Calculated properties

compound, theory, remark, ΔEr (each adsorbed species calculated separately) [eV]
surface reaction Ru(cyclo[C(CH2CH2)CHCHCHCHCH])_ads → Ru_ads + cyclo[C(CH2CH2)CHCHCHCHCH]_ads on Ru(10-15), r2SCAN+rVV10//rev-vdW-DF2, this method puts whole depositions too far uphill, 0.24
reaction MoH2Cp2* + H* → MoH2(Cp)* + CpH* on Mo(321), r2SCAN+rVV10//rev-vdW-DF2, this method puts whole depositions too far uphill, -0.68